Simulation summary

At the r²SCAN on HSE06 geometries level, substitutional arsenic on the aluminum site in corundum (alumina) (charge +1, spin 1/2, about C3 symmetry, nucleus: Al with 6 O at 1.85 to 1.97 Å, 3.54 Å from the atom with the most spin, mean of 3 alike) (remark: this charge is never the stable one; the isotropic part lacks core polarization) shows a ²⁷Al isotropic hyperfine coupling constant of 2.86 MHz and a b(²⁷Al) = (A_∥ − A_iso)/2 of 0.58 MHz.